First-principles data

## SiO₂(101) (α-cristobalite, 4.9 single silanols/nm²), band of the antisymmetric C-H stretch of CH3 bonded to N (the lower in wavenumber of 2 such; 2 modes per cell) at the reacting site after the step O-H* + SiMe2(NMe2)2 → O-SiMe(NMe2)2* + CH4, cell area 1.6 nm²
DFT (PBEsol) results
remark: the product may have lower forms
mean length of the stretching bonds: 1.110 Å

## reaction [Cu(H₂O)₆]²⁺ + C₅H₇NO₄²⁻ ⇌ [Cu(C₅H₇NO₄)(H₂O)₃] + 3 H₂O in aqueous solution, ligand, in any protonation state: L-glutamate
PBE0-D3(BJ)/SMD//B3LYP-D4 with 12 explicit outer waters results
remark: the same calculation in ωB97M-V/SMD missed its lab check; the method's mean absolute error on like measurements is 2.2 log units
log10 of the binding constant at 25 °C: 12.2

## diamond cubic elemental silicon, substitutional Mn impurity, charge +1, spin 1, about Td symmetry, nucleus: Mn with 4 Si at 2.48 to 2.49 Å, part of the defect and with the most spin
r²SCAN on HSE06 geometries results
remark: may be spin-contaminated
net spin on the atom (in its Voronoi cell): 3.701 electrons

## dissociative electron capture by gaseous ClCN to give CCl⁻ and atomic nitrogen, parent molecule: cyanogen chloride
r²SCAN-D4//ωB97X-D3(BJ) results
remark: not checked against measurements
thermochemical threshold energy at 0 K: 6.36 eV